Simulation summary

| formula | symmetry | functional | formation enthalpy [eV/atom] |
|---|---|---|---|
| Ba2MgPoO6 | Fm-3m | r²SCAN | -2.29 |
| Sr2MnVO6 | Fm-3m | r²SCAN | -2.83 |
| Ba2NiWO6 | Fm-3m | r²SCAN | -2.62 |
| Cs2Si2S5 | C2 | r2SCAN+rVV10 | -1.14 |